Simulation summary

formula; space group; system; functional; remark; length of the most stretched Ti–N bond at 14.1% tensile strain [Å]
TiN; Fm3̄m; ordered alloy formed by replacing 1 out of every 8 Ti atoms with Si, neutral Ti7SiN8 cell of symmetry Fm-3m, in tension along [100], other stresses relaxed; r2SCAN; past the peak, where the crystal may have given way; 2.896